formula  space group  system  method  result
Gd2Mn2O7 (001)  P21  -  r2SCAN meta-GGA  IP 5.63 eV
Ba4NbBi4  P42/nmc  -  r2SCAN+rVV10  formation energy -0.82 eV atom⁻¹
BaPtO3  Pnma  -  r2SCAN meta-GGA  net magnetic moment μ 0.00 Bohr magnetons per atom
YV17B36  P6/mmm  non-spin-polarized  r2SCAN meta-GGA  V/N 8.0 Å3/atom
Sm2GeSb  Cmcm  (101) surface  r2SCAN meta-GGA  work function φ 3.67 eV
Cs3Pa3As2P4  P-3m1  -  r2SCAN meta-GGA  rigidity modulus 24 GPa; Young's modulus 61 GPa
CsSc10Hf4Te24  C2/m  element: Cs  a learned potential, harmonic, on a structure that the potential relaxed and DFT didn't  wavenumber of the lowest-lying q = 0 optical phonon computed with an ML potential (negative for an unstable mode) 17 1/cm; ML-potential frequency of the top Gamma-point phonon excluding the LO shift 266 1/cm; minimum phonon frequency over cell-doubling q-points with a machine-learned interatomic potential (negative values denote imaginary frequencies) 6 1/cm; frequency of the most unstable phonon mode with a machine-learned interatomic potential (negative, or 0 if all modes are stable) 0 1/cm; highest phonon frequency from a machine-learned interatomic potential 266 1/cm; ⟨ωph⟩ (ML potential) 124 1/cm
HfTa3Ge2C3  P3m1  -  r2SCAN+rVV10  formation energy -0.62 eV atom⁻¹
Cs4BaCaH8  Cmmm  -  r2SCAN meta-GGA  formation energy -0.40 eV atom⁻¹
Fe2CoAl8  C2/m  (010) surface  r2SCAN meta-GGA  work function φ 4.54 eV
Na2CuSbSe4 (100)  I-4  -  r2SCAN meta-GGA  IP 5.41 eV
Sc5GeSe5  C2/m  -  r2SCAN meta-GGA  bulk modulus B 73 GPa